First-principles data

B1 PuSb, (001) face, 15.4 Å thin film / PBEsol+SOC / work function: 3.96 eV
Cu1 Fe1 Pd3 (Cmcm, #63), (001) face, 5.8 Å thin film / LDA / density of states within about 0.2 eV of the Fermi level: 0.902 states/eV per atom / spin polarisation near the Fermi level: -66.36 % / largest spin moment on one atom: 3.217 μB
O3 Sn1 Ti1, neutral antisite Sn on the Ti sublattice (Sn_Ti) in a sheet, 30-atom host supercell / r²SCAN / electron affinity: 3.29 eV
Al3 As2 Ga1 P1 Sb1 (P1, #1) / PBEsol / volume: 23.6 Å³ per atom
Au4 Ba2 Ga3 Sb1 (P-4m2, #115), substitutional As impurity at the Sb site (As_Sb), 1 out of 4 / r²SCAN+SOC (remark: doubtful: it includes the strain energy of another functional's geometry) / substitution energy: 0.09 eV
Ag1 F6 Pt1 Rb1 (P312, #149), neutral native Ag interstitial (Ag_i), 27-atom host supercell / HSE12s (remark: doubtful) / net spin moment of the cell: 0.000 μB / largest spin moment on one atom: 0.000 μB
Cu8 Fe1 (I4/mmm, #139), (100) face, 7.6 Å thin film / r²SCAN+rVV10 (remark: not the ground state; doubtful: it includes the strain energy of another functional's geometry) / surface energy: 2.13 J/m²
Ca5 Ga1 Zn4 (P4/mmm, #123), (101) face, 7.1 Å thin film / vdW-DF / calculated band gap: 0.00 eV
Si1 Zn1 Zr2 (Amm2, #38), neutral Zr vacancy (V_Zr) (next to 3 Si and 4 Zn), 28-atom host supercell / N12 / density of states within about 0.4 eV of the Fermi level: 0.718 states/eV per atom
Al3 Pt2 (P-3m1, #164), substitutional Fe impurity at the Al site (Fe_Al) (6-fold site), 1 out of 18 / r²SCAN / density of states within about 0.4 eV of the Fermi level: 0.226 states/eV per atom / spin polarisation near the Fermi level: -12.31 % / net spin moment of the cell: 3.641 μB / largest spin moment on one atom: 3.359 μB
S1 Se1 (P2_12_12_1, #19), substitutional As impurity at the S site (As_S) (site 2 of 2), 1 out of 16 / HSE06+D3(BJ) / calculated widest gap near the Fermi level: 0.928 eV / calculated gap between filled and empty levels: 0.859 eV / net spin moment of the cell: 1 μB / largest spin moment on one atom: 0.282 μB
O7 P2 Si1 (P2_1/c, #14), neutral native O interstitial (O_i), 40-atom host supercell / HSE06 / calculated widest gap near the Fermi level: 7.002 eV / calculated gap between filled and empty levels: 7.002 eV
Ag1 Rh2 Sn2 (P4/mbm, #127) / PBEsol / energy of formation: -0.35 eV per atom
La3 O6 Sc1 (Cmc2_1, #36) / HSE06 / lattice constant a: 9.425 Å / lattice constant b: 11.83 Å / lattice constant c: 5.811 Å
Ge3 Hf3 N8 (C2, #5), substitutional Ga impurity at the Ge site (Ga_Ge) (site 1 of 2), 1 out of 6 / PBEsol / calculated widest gap near the Fermi level: 1.808 eV / calculated gap between filled and empty levels: 0.000 eV
Cu2 Dy1 Si2 (I4/mmm, #139) / PBEsol / volume: 15.3 Å³ per atom
Ni1 P1 Y2 (Amm2, #38), (110) face, 8.3 Å thin film / PBEsol+DMFT / calculated band gap: 0.00 eV
Al3 Cu1 Pt2 (P-4m2, #115), substitutional Sn impurity at the Al site (Sn_Al) (next to 4 Pt), 1 out of 12 / r²SCAN / density of states within about 0.4 eV of the Fermi level: 0.375 states/eV per atom
Mg1 Rh2 Zn2 (P4/mbm, #127) / PBEsol / volume: 14.4 Å³ per atom
Sn1 Y1 Zn1 (P6_3/mmc, #194), substitutional Pb impurity at the Sn site (Pb_Sn), 1 out of 12 / r²SCAN / substitution energy: 0.42 eV
Ag2 As2 Ca1 Li2 (R-3m, #166) / r²SCAN-L (remark: doubtful: it includes the strain energy of another functional's geometry) / energy of formation: -0.65 eV per atom
Al1 Ga1 S1 Se1 (P3m1, #156) / PET-OMAD-S+D3(BJ) (machine-learned potential) (remark: without LO-TO splitting) / top optical phonon: 433 cm⁻¹
Cu1 In4 Ni1 (P4/mmm, #123) / PET-OMat-S (machine-learned potential) / elastic constant C44: 26.76 GPa / Poisson's ratio (Hill average): 0.301 / longitudinal speed of sound in a polycrystal: 3.572 km/s / transverse speed of sound in a polycrystal: 1.907 km/s / elastic Debye temperature: 230.7 K
P2 Sb1 Se3 Y6 (P-1, #2), substitutional Cl impurity at the P site (Cl_P), 1 out of 6 / r²SCAN / density of states within about 0.4 eV of the Fermi level: 0.350 states/eV per atom